DFT results

Crystal	Functional	E_a from the adsorbed reactant [eV]
bond scission in Mo(NH₂)(CO)₃* to give Mo(CO)₃* and NH₂* on a β-Mo₂N(001) slab terminated by Mo and N atoms	RPBE//rev-vdW-DF2	0.61